{"formula": "W7Co6", "sg": "R-3m", "xc": "DFT (PBEsol)", "density of states within about 0.4 eV of the Fermi energy [states/eV per atom]": 0.892}
{"formula": "monoclinic Fe₃Co₂Pt₃Ni₄", "sg": "No. 6", "xc": "DFT (PBEsol)", "density of states within about 0.4 eV of the Fermi energy [states/eV per atom]": 0.859, "electron spin polarization in an energy window around E_F [%]": -43.65, "maximum site-projected spin moment [μB]": 2.916}
{"formula": "tetragonal BaIrRhB₂", "sg": "No. 119", "case": "neutral H interstitial (Hᵢ), 25-site supercell", "xc": "DFT (r2SCAN)", "density of states within about 0.4 eV of the Fermi energy [states/eV per atom]": 0.271}
{"formula": "tetragonal Ru₂CoNi₂Al₅", "sg": "No. 99", "case": "neutral Ni vacancy (VNi) (14-fold site), 40-site supercell", "xc": "r²SCAN+rVV10", "density of states within about 0.4 eV of the Fermi energy [states/eV per atom]": 0.417}
{"formula": "orthorhombic V₅Co", "sg": "No. 65", "case": "neutral C interstitial (Cᵢ), 36-site supercell", "xc": "DFT (PBEsol)", "density of states within about 0.4 eV of the Fermi energy [states/eV per atom]": 1.046}
{"formula": "rhombohedral Hf₂GeSb", "sg": "No. 160", "case": "neutral Ge vacancy (VGe), 28-site supercell", "xc": "hybrid DFT (HSE06)", "density of states within about 0.4 eV of the Fermi energy [states/eV per atom]": 0.402}
{"formula": "L12 Ni₃Sn", "case": "Ta-on-Sn substitution (TaSn), 1/8 substitution", "xc": "DFT (PBEsol)", "density of states within about 0.4 eV of the Fermi energy [states/eV per atom]": 0.608}
{"formula": "tetragonal Y₅SnTe₄", "sg": "No. 87", "case": "neutral Sn self-interstitial (Snᵢ), 30-site supercell", "xc": "DFT (PBEsol)", "density of states within about 0.4 eV of the Fermi energy [states/eV per atom]": 0.408}
{"formula": "hexagonal VWRh₆", "sg": "No. 187", "case": "neutral N interstitial (Nᵢ), 24-site supercell", "xc": "rev-vdW-DF2", "density of states within about 0.4 eV of the Fermi energy [states/eV per atom]": 0.743}
{"formula": "trigonal RuRh₂Ga₃", "sg": "No. 164", "case": "neutral Ru vacancy (VRu), 36-site supercell", "xc": "DFT (PBEsol)", "density of states within about 0.4 eV of the Fermi energy [states/eV per atom]": 0.296}
{"formula": "TiCr2", "sg": "Fd-3m", "case": "Mo substituting for Cr, 1 in 16", "xc": "vdW-DF-cx", "density of states within about 0.4 eV of the Fermi energy [states/eV per atom]": 0.686}
{"formula": "Sr2Ir2GaGe", "sg": "P4mm", "xc": "r²SCAN+SOC", "density of states within about 0.4 eV of the Fermi energy [states/eV per atom]": 0.465}
{"formula": "cubic niobium-three-tin", "case": "Ge-on-Nb substitution (GeNb), 1/24 substitution", "xc": "DFT (r2SCAN)", "density of states within about 0.4 eV of the Fermi energy [states/eV per atom]": 0.874}
{"formula": "tetragonal TiPd₈", "sg": "No. 139", "case": "neutral N interstitial (Nᵢ), 27-site supercell", "xc": "DFT (PBEsol)", "density of states within about 0.4 eV of the Fermi energy [states/eV per atom]": 0.879}
{"formula": "tetragonal Mg₂Ir₅B₂Ge", "sg": "No. 127", "case": "Sb-on-Ge substitution (SbGe), 1/4 substitution", "xc": "DFT-LDA", "density of states within about 0.4 eV of the Fermi energy [states/eV per atom]": 0.198}
{"formula": "CoPd5As", "sg": "P4/mmm", "case": "neutral Pd vacancy (12-fold site), 28-atom cell", "xc": "EV93", "density of states within about 0.4 eV of the Fermi energy [states/eV per atom]": 0.655, "electron spin polarization in an energy window around E_F [%]": -8.61, "total spin moment per cell [μB]": 0.279, "maximum site-projected spin moment [μB]": 2.286}
{"formula": "monoclinic NbPtGe", "sg": "No. 11", "case": "neutral Pt vacancy (VPt) (next to 4 Ge), 36-site supercell", "xc": "r²SCAN+SOC", "density of states within about 0.4 eV of the Fermi energy [states/eV per atom]": 0.541}
{"formula": "TiAl2", "sg": "I41/amd", "xc": "MS-PBEl", "density of states within about 0.4 eV of the Fermi energy [states/eV per atom]": 0.430}
{"formula": "monoclinic In₄HgTe₃", "sg": "No. 13", "case": "Bi-on-Te substitution (BiTe) (site 2 of 3), 1/12 substitution", "xc": "hybrid DFT (HSE06)", "density of states within about 0.4 eV of the Fermi energy [states/eV per atom]": 0.323}
{"formula": "rhombohedral Fe₃PtNi₄", "sg": "No. 166", "xc": "hybrid DFT (HSE06)", "density of states within about 0.4 eV of the Fermi energy [states/eV per atom]": 0.353, "electron spin polarization in an energy window around E_F [%]": -52.28, "maximum site-projected spin moment [μB]": 3.297}
{"formula": "tetragonal Mg₄CuGa", "sg": "No. 97", "case": "Cd-on-Mg substitution (CdMg), 1/16 substitution", "xc": "TM", "density of states within about 0.4 eV of the Fermi energy [states/eV per atom]": 0.376}
{"formula": "trigonal Ba₂Rh", "sg": "No. 164", "case": "neutral Rh self-interstitial (Rhᵢ), 36-site supercell", "xc": "DFT-LDA", "remark": "doubtful: the cells may differ in a second way, such as a distortion that only some of them made, so their differences needn't come from the stated change", "density of states within about 0.4 eV of the Fermi energy [states/eV per atom]": 0.632}
{"formula": "orthorhombic Ru₁₅Rh", "sg": "No. 38", "case": "neutral Rh-on-Ru antisite defect (RhRu) (site 11 of 11), 48-site supercell", "xc": "HISS", "density of states within about 0.4 eV of the Fermi energy [states/eV per atom]": 0.643}
{"formula": "tetragonal W₃B₂", "sg": "No. 127", "case": "neutral B vacancy (VB), 30-site supercell", "xc": "DFT (PBEsol)", "density of states within about 0.4 eV of the Fermi energy [states/eV per atom]": 0.443}